{"formula": "a-Co77P23", "xc": "DFT (r2SCAN)", "remark": "a learned potential made the glass", "material density [g/cm3]": 8.002, "average coordination number": 11.8, "average bond length [angstrom]": 2.465, "formation energy E_f [eV/atom]": -0.133}
{"formula": "amorphous Si60Ca40 oxynitride with 48% N", "xc": "r2SCAN+rVV10", "remark": "a learned potential made the glass", "material density [g/cm3]": 2.889, "E [GPa]": 112, "average number of nearest neighbors per cation": 4.82, "average bond length [angstrom]": 2.072, "formation energy E_f [eV/atom]": -2.24}
{"formula": "non-crystalline Si0.67B0.28P0.05O1.885", "xc": "r2SCAN with HSE06's shift", "remark": "a learned potential made the glass", "theoretical Tauc gap [eV]": 8.09, "RI at 633 nm": 1.467}
{"formula": "non-crystalline As16Ge18Se9.2Si15Te41.8", "xc": "a learned potential", "mass density ρm [g/cm3]": 4.635, "total atomic number density [atoms/nm³]": 31.05, "average coordination number": 2.845}
{"formula": "amorphous Zr90Hf10 oxide", "xc": "r2SCAN with HSE06's shift", "remark": "a learned potential made the glass", "theoretical Tauc gap [eV]": 5.12, "RI at 633 nm": 2.216}
{"formula": "amorphous Sb10Se60S30", "xc": "r2SCAN+rVV10", "remark": "a learned potential made the glass", "material density [g/cm3]": 3.811, "E [GPa]": 10.8, "average bond length [angstrom]": 2.355, "formation energy E_f [eV/atom]": 0.0466}
{"formula": "non-crystalline As9Ge23Se68", "xc": "DFT (r2SCAN)", "remark": "a learned potential made the glass", "total dielectric constant (electronic + ionic)": 8.88}
{"formula": "non-crystalline Al0.51Si0.49OxNy (N/(N+O) = 0.4)", "xc": "DFT (r2SCAN)", "remark": "a learned potential made the glass", "energy of formation [eV/atom]": -2.196}